formula & space group & functional & net magnetic moment μ [μ_B/atom] \\
\hline
PbCu2GeS4 & P3_121 & HSE06 hybrid DFT & 0.0 \\
Na3Ir4O12 & P1 & r2SCAN meta-GGA & 0.0 \\
Mg3Ga8Al2Sn3P16 & P23 & r2SCAN meta-GGA & 0.0 \\
LiPbGaF6 & P-31c & PBE0 & 0.0 \\
CsRbLa2Th2Ti2O12 & Pmma & r2SCAN meta-GGA & 0.0 \\
PbMg2O4 & Imma & r2SCAN meta-GGA & 0.0 \\
Ba4ZrO6 & R-3c & r2SCAN meta-GGA & 0.0 \\
KHf2TiN4 & Pm & DFT (PBEsol) & 0.0 \\